First-principles data

Calculations on an O atom (neighbours Zn at 1.92 Å (which has 4 O), In at 2.16 Å (5 O), In at 2.38 Å (4 O), In at 2.41 Å (6 O); 2.63 Å from the defect) at an O vacancy holding one H (charge 0; as H on metal; the missing O was bonded to 2 In and 2 Zn; nearest metals In at 2.1 Å, Zn at 2.4 Å, In at 2.4 Å, Zn at 2.6 Å and Ga at 4.1 Å) in amorphous InGaZnO4 of low density (5.24 g/cm³) with DFT-r2SCAN (remark: not checked against measurements; a learned potential made the glass; this form is never the stable one in HSE06) yield a ¹⁷O Fermi contact term of -52.0 MHz, an oxygen-17 principal hyperfine parameter A of smallest magnitude of -40.4 MHz, a ¹⁷O hyperfine coupling A_yy (intermediate-magnitude principal value) of -40.9 MHz and a ¹⁷O hyperfine coupling A_zz (largest-magnitude principal value) of -74.8 MHz.

Calculations on the point defect Cl_N in aluminum nitride (AlN) (charge -1, spin 1/2, about Cs symmetry, nucleus: Al with 4 N at 1.83 to 1.90 Å, 5.22 Å from the atom with the most spin, mean of 4 alike) with PBEsol on HSE06 geometries (remark: the isotropic part lacks core polarization) yield an a_iso(²⁷Al) of 19.3 MHz and a b(²⁷Al) = (A_∥ − A_iso)/2 of 0.81 MHz.

Calculations on CH3-covered Si-terminated Mo5Si3(110) (A = 1.01 nm²) with r²SCAN+rVV10//rev-vdW-DF2 (remark: not checked against measurements) yield a mean adsorption energy per adsorbate at 10.9 per nm² (negative values mean binding) of -1.70 eV.

Calculations on pyridine adsorbed on hydroxylated rutile SnO2(110), with 4.7 terminal OH and 4.7 bridging OH per nm² (molecular adsorption, coverage 0.78 nm⁻²) with HSE06-D3//r²SCAN+rVV10 (remark: not checked against measurements; depends on the slab's thickness) yield an adsorption energy (negative if bound) of -0.78 eV.